* a vacancy of N at the 180° domain wall on (21-30) in wurtzite AlN, an IDB* with a kink every 2½ cells, whose step moves those kinks, charge +1, one defect per 82 Å² of wall: r2SCAN on r2SCAN+rVV10 geometries (remark: not checked against measurements) total barrier to moving the same area of domain wall with no defect present 1.027 eV
* substitutional H_O defect at the (100) 180° domain wall of Pca2_1 Hf0.5Zr0.5O2, with the tetragonal pattern reversed and the polar layers in register, cations ordered in planes that alternate along c, charge +1, defect at (0.25, 0.75, 0.25) of the non-polar parent's cell, 3-fold O site, one defect per 51 Å² of wall, wall moving with oxygen crossing the cation plane: LDA on r2SCAN+rVV10 geometries (remark: not checked against measurements) total barrier to moving the same area of domain wall with no defect present 0.138 eV
* Y in place of Hf paired with a vacancy of O at the 180° domain wall on (100) in polar orthorhombic (Pca21) HfO2, with the tetragonal pattern reversed and the polar layers in register, charge +1, defect at (0, 0, 0) and (0.25, -0.25, -0.25) of the non-polar parent's cell, 3-fold O site, one defect per 51 Å² of wall, wall moving with oxygen crossing the cation plane: r2SCAN+rVV10 (remark: not checked against measurements) total barrier to moving the same area of domain wall with no defect present 0.097 eV
* Al in place of Hf paired with a vacancy of O at the 180° domain wall on (010) in polar orthorhombic (Pca21) Hf0.5Zr0.5O2, with the tetragonal pattern reversed and the polar layers in register, which is locally Pbca, cations ordered in planes that alternate along c, charge +1, defect at (0, 0, 0) and (-0.25, -0.25, -0.25) of the non-polar parent's cell, 3-fold O site, one defect per 53 Å² of wall, wall moving with oxygen crossing the cation plane: PBEsol on r2SCAN+rVV10 geometries (remark: not checked against measurements) total barrier to moving the same area of domain wall with no defect present 0.729 eV
* substitutional Y_Hf defect at the (010) 180° domain wall of Pca2_1 Hf0.5Zr0.5O2, with the tetragonal pattern reversed and the polar layers in register, which is locally Pbca, cations ordered in planes that alternate along c, at +1% biaxial strain across the polar axis, charge -1, defect at (0, 0, 0) of the non-polar parent's cell, one defect per 53 Å² of wall, wall moving with oxygen crossing the cation plane: HSE06 on r2SCAN+rVV10 geometries (remark: not checked against measurements) total barrier to moving the same area of domain wall with no defect present 0.897 eV
* Zr_Ga substitutional defect at the 180° DW on (10-10) in wz-GaN, zigzag inversion domain wall IDB*, defect charge +1, one defect in every 99 Å² of wall plane, wall held planar throughout its motion: HSE06 on r2SCAN+rVV10 geometries (remark: not checked against measurements) total barrier to moving the same area of domain wall with no defect present 3.425 eV
* Al_Hf–V_O complex at the 180° (100) domain wall in orthorhombic Pca2_1 HfO2, with the tetragonal pattern reversed and the polar layers in register, charge +1, defect at (0, 0, 0) and (-0.25, -0.25, -0.25) of the non-polar parent's cell, 3-fold O site, one defect per 51 Å² of wall, wall moving with oxygen crossing the cation plane: r2SCAN+rVV10 (remark: not checked against measurements) total barrier to moving the same area of domain wall with no defect present 0.097 eV
* La_Hf–V_O complex at the 180° (010) domain wall in orthorhombic Pca2_1 HfO2, with the tetragonal pattern reversed and the polar layers in register, which is locally Pbca, charge +1, defect at (0, 0, 0) and (0.25, -0.25, 0.25) of the non-polar parent's cell, 3-fold O site, one defect per 53 Å² of wall, wall moving with oxygen staying in its cation tetrahedron: r2SCAN on r2SCAN+rVV10 geometries (remark: not checked against measurements) total barrier to moving the same area of domain wall with no defect present 2.063 eV